First-principles data

crystal & symmetry & system & method & remark & IP [eV] \\
\hline
InAlPAs & Pmn21 & (100) surface, 6.1 Å film & DFT (PBEsol) & - & 5.4 \\
MgLa2ZrO6 & P21/c & (010) surface, 5.8 Å film & HSE06 hybrid DFT & - & 6.0 \\
(100) AcAsOZn surface & P4/nmm & 4.1 Å thin film & HSEsol & - & 4.6 \\
Bi$_{5}$SbSe$_{3}$Te$_{6}$ & Cm & two-dimensional structure, 1-layer-thick film & HSE12 & doubtful & 5.9 \\
B$_{2}$F$_{8}$Mg & C2/m & two-dimensional structure, 1-layer-thick film & PBEsol+D3(BJ) & - & 10.6 \\
(110) S$_{2}$TeTl$_{2}$ surface & Cmc2$_{1}$ & 5.9 Å thin film & HSE06 hybrid DFT & - & 4.9 \\
Cd3S2Te & P3m1 & (11-20) surface, 10.7 Å film & DFT-LDA & - & 5.6 \\
(100) Ag$_{4}$Cl$_{5}$Na surface & I4/mmm & 3.9 Å thin film & DFT (PBEsol) & - & 5.9 \\
(010) Cd$_{2}$Hg$_{3}$STe$_{4}$ surface & Cm & 9.0 Å thin film & r2SCAN+D4 & - & 5.4 \\
(11$\bar{2}$0) Al$_{4}$As$_{4}$SeZn surface & R3m & 6.0 Å thin film & r2SCAN meta-GGA & - & 5.5 \\
Ga2SeS & R3m & sheet, 3 layers & r2SCAN+D3(BJ) & doubtful & 6.0 \\
(100) Br$_{5}$Fr$_{2}$NbSe surface & I4mm & 15.1 Å thin film & TM & - & 6.1 \\
Hf$_{2}$S$_{4}$Se$_{2}$Zr & Cm & two-dimensional structure, 1-layer-thick film & DFT (PBEsol) & - & 6.0 \\
yttrium orthoaluminate (YAlO$_{3}$) & - & thin (010)-oriented layer, around 11 Å in thickness, indices relative to the ordered structure's axes & r2SCAN meta-GGA & - & 6.4 \\
germanium diarsenide (GeAs$_{2}$) & - & neutral germanium vacancy defect (site 2 of 2) in a sheet, 48-atom supercell & r2SCAN meta-GGA & - & 5.4 \\
Ag2CdSiSe2Te2 & Fmm2 & (110) surface, 12.1 Å film & DFT-LDA & doubtful: the cells may differ in a second way, such as a distortion that only some of them made, so their differences needn't come from the stated change & 5.6 \\
Na3VBr6 & C2 & (100) surface, 10.1 Å film & r2SCAN meta-GGA & doubtful: the cells may differ in a second way, such as a distortion that only some of them made, so their differences needn't come from the stated change & 6.0 \\
copper niobate (CuNb$_{2}$O$_{6}$) & P$\bar{1}$ & (100) surface plane, 7.3 Å thin film & HSE06 hybrid DFT & not the ground state & 7.5 \\
I$_{2}$NbSe$_{2}$ & - & neutral selenium vacancy defect (site 1 of 2) in a sheet, 30-atom supercell & SCAN+rVV10 & doubtful & 5.4 \\
(11$\bar{2}$0) Cu$_{2}$O$_{4}$ScY surface & P$\bar{3}$m1 & 6.7 Å thin film & r2SCAN+rVV10 & - & 4.2 \\
InAl2P2As & I-4m2 & (100) surface, 6.0 Å film & BEEF-vdW & - & 5.6 \\
(001) α-cesium perrhenate surface & - & 11.0 Å thin film & HSE06@PBE & - & 8.6 \\
CdCl$_{2}$F$_{2}$Rb$_{2}$ & - & thin (100)-oriented layer, thickness ≈ 9 Å, indices referred to the ordered cell, Hg substituted for the outermost Cd & HSE06 hybrid DFT & - & 6.4 \\
CdMn2Br6 & - & S substituting for Br in a sheet, 1 in 24 & HSE06 hybrid DFT & - & 6.9 \\